First-principles data

BSe [#160] / RPA@r2SCAN / heat of formation: -0.27 eV atom⁻¹
SrMg2InGe [I4mm] / BEEF-vdW / heat of formation: -0.36 eV atom⁻¹
Lu₆O₃N₂ [#12] / r²SCAN / heat of formation: -2.39 eV atom⁻¹
Ag2SnBi [P3m1] / GGA-PBEsol / heat of formation: 0.04 eV atom⁻¹
MoCo₅PtAl [#38] / rSCAN (remark: doubtful: it includes the strain energy of another functional's geometry) / heat of formation: -0.04 eV atom⁻¹
Zr2SiC [P63/mmc] / r²SCAN / heat of formation: -0.87 eV atom⁻¹
As4SO7 [P-1] / rev-vdW-DF2 / heat of formation: -1.06 eV atom⁻¹
Nb₇Ru [#229] / MACE-MPA-0 (machine-learned potential) / heat of formation: -0.14 eV atom⁻¹
Ga₂In₂P₃As [#119] / optB88-vdW (remark: doubtful: it includes the strain energy of another functional's geometry) / heat of formation: -0.26 eV atom⁻¹
MnPt₃O₆ [#65] / r²SCAN (remark: not the ground state) / heat of formation: -0.94 eV atom⁻¹
CdHg₃S₂Te₂ [#160] / MACE-MPA-0 (machine-learned potential) / heat of formation: -0.20 eV atom⁻¹
Ti₂NbRuN₄ [#187] / GGA-PBEsol / heat of formation: -0.99 eV atom⁻¹
Zn₃CdSn₄As₆Sb₂ [#1] / r²SCAN / heat of formation: -0.19 eV atom⁻¹
Al₆AsP₅ [#8] / SCAN (remark: doubtful: it includes the strain energy of another functional's geometry) / heat of formation: -0.72 eV atom⁻¹
Al₃CoNi [#156] / PET-OMat-S (machine-learned potential) / heat of formation: -0.53 eV atom⁻¹
Pt₃FeNi₄ [#25] / AM05 (remark: doubtful: it includes the strain energy of another functional's geometry) / heat of formation: -0.07 eV atom⁻¹
CrWN2 [Cm] / r²SCAN (remark: doubtful: it includes the strain energy of another functional's geometry) / heat of formation: -0.54 eV atom⁻¹
Cd₂SnHg₃Te₆ [#8] / GGA-PBEsol / heat of formation: -0.18 eV atom⁻¹
NbWMo₂Co₁₂ [#187] / r²SCAN (remark: doubtful: it includes the strain energy of another functional's geometry) / heat of formation: 0.06 eV atom⁻¹
HfRhPtZn [#119] / HSE (remark: doubtful: it includes the strain energy of another functional's geometry) / heat of formation: -1.07 eV atom⁻¹
Ag5Mg3 [C2/m] / GGA-PBEsol / heat of formation: -0.19 eV atom⁻¹
CdGe₂ [#166] / HSE (remark: doubtful: it includes the strain energy of another functional's geometry) / heat of formation: 0.26 eV atom⁻¹
GdLi₂Au₃ [#123] / SevenNet-l3i5 (machine-learned potential) / heat of formation: -0.64 eV atom⁻¹
MgMnCu₂N [#123] / LAK (remark: not the ground state; doubtful) / heat of formation: 0.04 eV atom⁻¹